Crystal, Case, Method, Remark, "Infrared intensity (per cell, summed over both in-plane directions) [km/mol]"
α-cristobalite SiO2(101) surface with 4.9 single silanol groups per nm², "band of the bend of CH bonded to two C and Ru (mixed with the C-C stretch of CH bonded to two C and Ru; the highest in wavenumber of 3 such; 2 modes per cell) at the reacting site before the step O-Ru(EtCp)* + N2H4 → O-Ru(NHNH2)* + EtCpH (earlier: Ru(EtCp)(dmpd) binds at O-H and loses dmpd as Hdmpd; dmpd = 2,4-dimethylpentadienyl), 1.6 nm² surface cell", GGA-PBEsol, "not checked against measurements; another conformer than in r2SCAN+rVV10; rough, from few k-points", 3.2